DFT results

Crystal, Symmetry, Case, Theory, Remark, Result
α-Al2O3, R-3c, "Mg_Al-Cu_i associate, charge +1, spin 1/2, about C1 symmetry, nucleus: Cu with 6 O at 1.94 to 2.09 Å, 1 Mg at 2.20 Å and 1 Al at 2.26 Å, part of the defect and with the most spin", HSE06 hybrid DFT, -, net spin on the atom (in its Voronoi cell) 0.704 electrons; net s spin on the atom (in its PAW sphere) 0.003 electrons; net p spin on the atom (in its PAW sphere) -0.005 electrons; net d spin on the atom (in its PAW sphere) 0.712 electrons
CH3CH2I(ads) → CH2CH2I(ads) + H(ads) on MeCp-covered Ru(0001) (1.9 MeCp/nm²), -, supercell area of 1.59 nm², r2SCAN+rVV10//rev-vdW-DF2, the same calculation in rev-vdW-DF2 missed its lab check on clean surfaces' barriers; any barrier to entering the layer is left out; the saddle is mainly another motion than the bond's breaking; further bonds break past the saddle, energy of the transition state relative to the gas-phase reactant -1.31 eV
fluorinated monoclinic HfO2(-111) surface at a F coverage of 18.3 nm⁻², -, "reaction Hf(NMe3)* + NMe3(g) → Hf(NMe3)2* at a top Hf atom (originally bonded to 6 F; already out on the surface, 6.3 Å from its lattice site), rebuilt surface structure, A_cell = 1.31 nm²", RPBE//r2SCAN+rVV10, "not checked against measurements; includes a rearrangement of the surface; the surface has many rebuilt forms, and lower ones may exist; the surface is metastable, as it has a lower form", reaction energy of the ligand's uptake 0.03 eV
AlN, P63mc, "interstitial N at the ⟨a+c⟩ mixed TD, 1/3⟨11-23⟩ dislocation on (1-100), line parallel to [0001], energetically preferred core among those found, defect–defect distance along the line 10.0 Å", r2SCAN meta-GGA, -, distance of its best site from the core's centre (charge -1) 2.2 Å; excess Voronoi volume of its best site in the clean core (charge -1) 6.6 %
non-crystalline In-Ga oxide of metal composition In:Ga = 3:1, -, "In atom (bonded to 5 O; to 6 O without the defect; 2.55 Å from the defect) at an O vacancy holding one H (charge +1; as H on metal; the missing O was bonded to 2 In and 2 Ga; nearest metals Ga at 1.9 Å, In at 2.3 Å, Ga at 2.4 Å, In at 2.5 Å and Ga at 3.4 Å)", r2SCAN meta-GGA, "such values missed their lab check, which had only other elements; a learned potential made the glass; the structure isn't a minimum in HSE06; includes a lasting rearrangement of the glass", quadrupole coupling C_Q of ¹¹⁵In -241 MHz; field-gradient asymmetry η 0.77
amorphous HfO2 with a surface OH density of 6.7 nm⁻², -, "surface O atom (bonded to 2 Hf; accepting an H bond from N; 1.3 Å below the adsorbate-free surface's top heavy atom) beside reacted Al(NMe2)3 (turned into C6H19AlN3 (with H from the slab, on Hf and O)), adsorbed at an areal density of 0.84/nm²", r2SCAN ΔSCF on r2SCAN+rVV10 geometries, "its lab check passed, but had no case like this; one small patch, and a learned potential made the glass; other products may be lower", "core-level O 1s binding energy (from the vacuum level of the adsorbate-free surface, calibrated to one measured line) 534.31 eV; core-level O 1s binding-energy shift (relative to the substrate's own line) -0.04 eV; initial-state part of the O 1s shift (relative to the substrate's own line) -0.09 eV; final-state (screening) part of the O 1s shift (relative to the substrate's own line) 0.05 eV"
anatase TiO2, -, "point defect Co_Ti, spin magnetic moments of 1 and 2 μB in charge states 0 and -1, respectively, metastable in charge state -1", DD-r2SCAN, the same atoms are lower as another defect; a lower electronic state was found, mass-weighted displacement ΔQ between the charge states (0/-1) 1.52 amu^½ Å; largest displacement of an atom between the charge states (0/-1) 0.13 Å
the aqueous equilibrium [TiO(H2O)5]²⁺ + C10H16N2O8 ⇌ [Ti(C10H14N2O8)(H2O)2]²⁺ + 4 H2O, -, "ligand, in any protonation state: ethylenediaminetetraacetate", ωB97M-V/SMD//B3LYP-D4 with no outer waters, "not checked against measurements, and ωB97M-V/SMD's mean absolute error on binding constants is 9.3 log units", log10 of the equilibrium constant at 25 °C 8.1; standard Gibbs energy of reaction at 25 °C -46.3 kJ/mol
clean Pt(111), -, "surface Pt atom (bonded to 9 Pt, and to Zn of the adsorbate; level with the adsorbate-free surface's top heavy atom; one of 3 alike) beside the adsorbed product of the step ZnEt2 → ZnEt* + Et*, adsorbed at an areal density of 0.94/nm²", r2SCAN ΔSCF on r2SCAN+rVV10 geometries, "its lab check passed, but had no case like this; the program warned about the relaxation's electronic state; the product may have lower forms", "core-level Pt 4f7/2 binding energy (from the Fermi level, calibrated to one measured line) 70.89 eV; core-level Pt 4f7/2 binding-energy shift (relative to the substrate's own line) -0.17 eV; initial-state part of the Pt 4f7/2 shift (relative to the substrate's own line) -0.39 eV; final-state (screening) part of the Pt 4f7/2 shift (relative to the substrate's own line) 0.22 eV"
reaction HfCp2Cl2* → Hf(cyclo[CCHCHCHCH])CpCl2* + H* on Si-terminated HfSi(210) (axes b < c < a), -, -, harmonic transition-state theory on rev-vdW-DF2, "this method missed its lab check on barriers; an adsorbate's ring lies on the surface, and has nearly left its metal", "log10 of the backward rate constant in s⁻¹ (300 °C, per site at unit coverages) 6.0"
4H-SiC, P63mc, "Ti on Si's site next to interstitial C, 4H polytype, charge -1, spin 1/2, on the quasi-cubic site of Si, about Cs symmetry, nucleus: Si with 4 C at 1.84 to 1.91 Å, 4.39 Å from the atom with the most spin, mean of 2 alike", r2SCAN on HSE06 geometries, the isotropic part lacks core polarization, isotropic ²⁹Si hyperfine coupling a -16.0 MHz; axial ²⁹Si hyperfine coupling b (A∥ = a + 2b) -1.15 MHz
"H2O2/HCl oxidation of the Ge-Ge bond in Ge(GeH3)2(OH)-GeH3, a cluster model of germanium, in water", -, "1 mol dm⁻³ preassociated etchant, 3 further water molecules treated explicitly, oxidation in one elementary step", ωB97M-V/SMD//B3LYP-D4, this method missed its lab check; ωB97M-V's barriers for Ge and SiGe are far above those from measured etch rates, "Gibbs energy barrier at 25 °C (largest rise from the reactants or any minimum reached first) 128.2 kJ/mol; log10 of the Eyring rate per bond in s⁻¹ (25 °C, 1 mol/L of preassociated etchant) -9.7"
SiO2 on Si0.75Ge0.25(110) with the in-plane lattice parameter of the Si0.75Ge0.25 fixed to that of Si, -, "Si dangling bond (backed by three Si, a centre of the Pb family) with added OH near the interface, in the Si0.75Ge0.25, 0.8 Å away from interface 2", HSE06 hybrid DFT, one site in one model; shallow levels aren't counted; a lower structure may be missing, stable charge across the gap of Si0.75Ge0.25 0.00 e
non-crystalline In-Ga oxide of metal composition In:Ga = 1:5, -, "O atom (of a hydroxyl; neighbours Ga at 1.93 Å (which has 4 O), Ga at 2.03 Å (5 O), In at 2.46 Å (6 O); H at 0.997 Å; 1.0 Å from the defect) at interstitial H (charge +1; as a hydroxyl; nearest metals Ga at 2.5 Å, In at 2.6 Å, Ga at 2.6 Å, Ga at 2.7 Å and In at 2.8 Å)", r2SCAN meta-GGA, "not checked against measurements; a learned potential made the glass; without the cell's charged background, about 0.2 eV higher per unit of positive charge; with the core hole its sign may differ", initial-state O 1s binding-energy shift (relative to its element's mean in the defect-free film) 1.43 eV; initial-state O 1s binding-energy shift (relative to the same atom without the defect) 1.64 eV
"GaN(10-10) fully covered with Ga-NH2 and N-H groups (one NH2 per top Ga, one H per top N)", -, "N atom (in H3N2; bonded to 2 H and N; accepting an H bond from N, donating an H bond to N) of the adsorbed product of the step NH2* + N2H4 → NHNH2* + NH3, adsorbed at an areal density of 1.01/nm²", PBEsol ΔSCF on r2SCAN+rVV10 geometries, not checked against measurements; the product may have lower forms, core-level N 1s binding-energy shift (relative to N bonded to 2 H and N in gaseous N2H4) -2.19 eV
Ga vacancy near the interface of coherently strained Al0.25Ga0.75N on GaN(0001), -, "3.6 Å into GaN from interface 1, Ga-face GaN (0001) / Al0.25Ga0.75N, 4-fold N coordination", r2SCAN meta-GGA, one site in one model; the same calculation in HSE06 missed its lab check, effective correlation energy U (charge -1) 0.39 eV; effective correlation energy U (charge -2) 0.41 eV
aqueous [Mo(C6H5O7)(H2O)3], -, "octahedral, quartet, ligand bound by 1 alcohol O and 2 carboxyl O, protonated at carboxyl O; ligand, in any protonation state: citrate", B3LYP-D4/C-PCM with no outer waters, -, O-H bond length of the most positive H 0.972 Å; zero-point energy 503.7 kJ/mol; coordination number of Mo 6
AlMe2(OiPr) adsorbed on α-cristobalite SiO2(101) with 4.9 F per nm², -, "adsorbed without dissociation, 0.61/nm²", HSE06-D3//r2SCAN+rVV10, "not checked against measurements; counts from the monomer, though the vapour can be largely dimers", adsorption energy (negative if bound) -1.30 eV
gaseous BCl2OH, -, -, ωB97X-D3(BJ), -, dipole moment 1.81 D
"AlN with dual cation substitution by Zn (16.7%) and Zr (16.7%) in the layered-hexagonal (h-BN-type) phase, layers held planar", -, "in-plane lattice fixed to that of wurtzite (0001) at 0% biaxial strain, one Al32Zn8Zr8N48 special quasirandom structure", DFT (PBEsol), not checked against measurements, energy relative to the wurtzite film 276.5 meV per formula unit
I/TiN(100) with 2.8 I atoms nm⁻² adsorbed on the originally clean surface, -, "removal of one surface atom as TiI(g), 0.71 nm² supercell", RPBE//r2SCAN+rVV10, not checked against measurements; an upper bound, "removal energy (at the easiest site found, with any ligands taken from the surface) 6.75 eV"
zinc-blende GaP, F-43m, "point defect Ni_i, in the energetically most favorable arrangement on its migration route", DD-r2SCAN, not checked against measurements, relaxation volume (charge 0) 5.8 Å³
Si3N4 on (001) silicon, -, Si atom (bonded to 3 Si at 2.36 to 2.50 Å; 2.1 Å from the defect's centre; 8.2 Å into the Si from the other interface) at a Si vacancy (charge 0; 9.3 Å into the Si from the interface) in a stack, HSE06 ΔSCF, atoms' shifts narrowly missed their lab check; one small model of the interface; the frozen core made Si's shifts 12% too large in test molecules, core-level Si 2p binding-energy shift (relative to the mean line inside the Si without the defect) 0.08 eV
"Pt/Ta(110), single adatom at a close-packed step", -, -, DFT (PBEsol), -, distance to the nearest Ta atom (at the step's foot) 2.50 Å; Bader charge (at the step's foot) -1.17 e; magnitude of its Hirshfeld spin moment (at the step's foot) 0.00 μB
"Al(CH3)2Cl* → Al(CH3)Cl* + CH3* over RhAl(110) terminated by Al and Rh, CH3 precoverage 7.9 nm⁻²", -, supercell area of 1.01 nm², harmonic transition-state theory on optB88-vdW//rev-vdW-DF2, "the same calculation in rev-vdW-DF2 missed its lab check on clean surfaces' barriers; may be too fast, as any rise to the separated fragments isn't counted", "log10 of the forward rate constant in s⁻¹ (200 °C) -20.2; log10 of the forward rate constant in s⁻¹ (300 °C) -15.0; log10 of the forward rate constant in s⁻¹ (400 °C) -11.3; log10 of the reaction probability per collision from the gas (300 °C, if the layer doesn't block it) -26.5"
diffusion of the Si vacancy along the coincidence interface of tetragonal WSi2(110) with Si-terminated 3C-SiC(111), -, "4:9 coincidence cell, rotation angle 0.2°, SiC strained by -1.7% and -2.5%", RPBE, the same calculation in r2SCAN missed its lab check; an idealized interface, "migration barrier in the easiest direction minus the bulk's, plus the segregation energy 0.28 eV"
polar orthorhombic (Pca21) Hf0.5Zr0.5O2 with Gd on 12.5% of the cation sites and compensating vacancies on 3.12% of the O sites, -, "(111) film, biaxial strain ε = +2%, one Hf14Zr14Gd4O62 quasirandom cell, lowest-lying unconstrained +P to −P path found, 32 f.u.", HSE06 on r2SCAN+rVV10 geometries, not checked against measurements; the polar phase is strongly distorted, switching barrier 53.8 meV per formula unit
reaction Ir(EtCp)(cod)* → Ir(cod)* + (EtCp)* on Ir(111) precovered with 5.6 CO per nm², -, "1.61 nm² cell, cod: 1,5-cyclooctadiene", harmonic transition-state theory on optB88-vdW//rev-vdW-DF2, "the same calculation in rev-vdW-DF2 missed its lab check on clean surfaces' barriers; the barrier may be too high, as the path starts above the reactants' lowest state; any barrier to entering the layer is left out; DFT didn't follow the whole path; may be too fast, as any rise to the separated fragments isn't counted", "log10 of the reaction probability per collision from the gas (300 °C, if the layer doesn't block it) -3.4"
amorphous In2O3 (a-In2O3), -, "In atom (bonded to 6 O at 2.11 to 2.29 Å), defect-free, melt-quenched sample 5", LAK on r2SCAN geometries, "such values missed their lab check, which had only other elements; a learned potential made the glass", quadrupole coupling C_Q of ¹¹⁵In 137 MHz
MoSi2, I4/mmm, point defect Cd_Si, r2SCAN meta-GGA, not checked against measurements; may not be converged with the cell's size, solution energy (against bulk Cd and bulk Si) 2.71 eV
amorphous phase of In-Ga-Zn-O with 2:3:1 cation stoichiometry, -, "O atom (bonded to 3 In and 1 Ga at 2.08 to 2.22 Å), defect-free, melt-quenched sample 7", r2SCAN with semicore states, such values missed their lab check; a learned potential made the glass, quadrupole coupling C_Q of ¹⁷O -1.85 MHz
SiClN(CH3)2* → SiN(CH3)2* + Cl* on the Ni/Si-terminated NiSi(010) surface (lattice parameters b < a < c), -, -, rev-vdW-DF2, not checked against measurements, reaction energy (each species adsorbed separately) 0.09 eV